First-principles data

Rb4LaNp3O12 (Im-3m) / r2SCAN / formation enthalpy -2.95 eV atom⁻¹
Sr2WO5 (Cmcm) / r2SCAN / formation enthalpy -2.81 eV atom⁻¹
LiAuCl4 (C2/c) / r2SCAN / formation enthalpy -1.01 eV atom⁻¹
Cu4Au3Zn (Immm) / r2SCAN / formation enthalpy -0.09 eV atom⁻¹
marshite (CuI) / r2SCAN+rVV10 / formation enthalpy -0.17 eV atom⁻¹ [measured: formation enthalpy -0.356 eV/atom (298 K)]
BaZnIn (P63/mmc) / r2SCAN / formation enthalpy -0.41 eV atom⁻¹
CuCr4S8 (F-43m) / r2SCAN / formation enthalpy -0.83 eV atom⁻¹
TmNi2Si2 (I4/mmm) / r2SCAN / formation enthalpy -0.88 eV atom⁻¹
CoIr2 (C2/m) / r2SCAN / formation enthalpy 0.03 eV atom⁻¹
cubic CaZrF6 / r2SCAN / formation enthalpy -4.11 eV atom⁻¹
TiO2 (Pbcn) / r2SCAN / formation enthalpy -3.31 eV atom⁻¹ [measured: TiO2 (phase not stated): formation enthalpy -939.7 kJ/mol (298.15 K)]
ScZr2N2 (Immm) / r2SCAN / formation enthalpy -1.60 eV atom⁻¹
Ba6W2ON6 (R-3) / r2SCAN / formation enthalpy -1.20 eV atom⁻¹
BiAm3Ru4O14 (R-3m) / r2SCAN / formation enthalpy -1.93 eV atom⁻¹
MgMnRu4Ga2 (P4/mmm) / r2SCAN / formation enthalpy -0.23 eV atom⁻¹
Ba2EuUO6 (P21/c) / r2SCAN / formation enthalpy -3.39 eV atom⁻¹
Y4CuSn8 (Pmm2) / r2SCAN / formation enthalpy -0.58 eV atom⁻¹
Na4GaRh3S8 (R-3m) / r2SCAN / formation enthalpy -0.97 eV atom⁻¹
Ta6FeRu (I4/mmm) / r2SCAN / formation enthalpy -0.16 eV atom⁻¹
K2CaPuO6 (Fm-3m) / r2SCAN / formation enthalpy -2.35 eV atom⁻¹
Cs2LiNpBr6 (Fm-3m) / r2SCAN+U / formation enthalpy -2.00 eV atom⁻¹
Y2CrS4 (Pca21) / r2SCAN / formation enthalpy -1.95 eV atom⁻¹
Ba4RhBi (C2/c) / r2SCAN / formation enthalpy -0.56 eV atom⁻¹
W3Cr (Fm-3m) / r2SCAN / formation enthalpy 0.12 eV atom⁻¹
Fe2Pd2Au (C2/m) / r2SCAN / formation enthalpy -0.09 eV atom⁻¹
AcBiCd2O6 (R3) / r2SCAN / formation enthalpy -1.76 eV atom⁻¹
CaMg(AsO4)F (C2/c) / r2SCAN / formation enthalpy -2.73 eV atom⁻¹
K6InS4 (P63mc) / r2SCAN+rVV10 / formation enthalpy -1.19 eV atom⁻¹
BaY4Ag5 (P4/mmm) / r2SCAN / formation enthalpy -0.28 eV atom⁻¹
Ba3Ni4Ge4 (Immm) / r2SCAN / formation enthalpy -0.38 eV atom⁻¹
Sr3Cu2Zn4 (P-6m2) / r2SCAN / formation enthalpy -0.17 eV atom⁻¹
LaMg2 (P6/mmm) / r2SCAN / formation enthalpy -0.12 eV atom⁻¹